Compound	Space group	Method	Result
TaSb3O8	P1	DFT-r2SCAN	electrons per atom (filled shells, Ta 5d) 2.3; band centre from the valence band top (filled shells, Ta 5d) -4.17 eV; electrons per atom (filled shells, Sb 5s) 1.3; band centre from the valence band top (filled shells, Sb 5s) -6.41 eV; electrons per atom (filled shells, Sb 5p) 1.3; band centre from the valence band top (filled shells, Sb 5p) -4.21 eV
La$_{2}$MgPt$_{3}$Zn$_{4}$	P$\bar{4}$m2	DFT-r2SCAN	mean Bader charge (La) 1.59 e; mean Bader charge (Mg) 1.52 e; mean Bader charge (Pt) -1.52 e; mean Bader charge (Zn) -0.04 e
Ca2Au7Sn2	C2/m	DFT-r2SCAN	unscreened plasma energy of free electrons 4.81 eV; least unscreened plasma energy over polarisations 4.11 eV; lowest plasmon 10.95 eV; plasmonic quality −ε1/ε2 at 633 nm 0.60; sunlight absorbed by an opaque piece 33 %; daylight through a 10 nm film 29 %
C$_{38}$H$_{20}$N$_{4}$O$_{2}$	P$\bar{1}$	r2SCAN+rVV10	electron density of states mass 5.0 m_e; effective density of conduction states at 300 K 2.8e+20 per cm³; distance to the next conduction band 1.86 eV; hole mass 4.2 m_e; hole density of states mass 8.7 m_e; effective density of valence states at 300 K 6.4e+20 per cm³